* Ta3V3Se4 (space group Amm2): vdW-DF3-opt1 average volume per atom 17.7 Å3/atom
* SiSn (space group P-6m2), at 1.5 GPa: LDA average volume per atom 25.9 Å3/atom
* hexagonal potassium hafnium hydride (K2HfH6) (space group P-62m, hexagonal), +1.5% (0001) biaxial strain: r2SCAN average volume per atom 12.9 Å3/atom
* orthorhombic Ti7Cr intermetallic (space group Cmmm, orthorhombic): MS1 average volume per atom 16.6 Å3/atom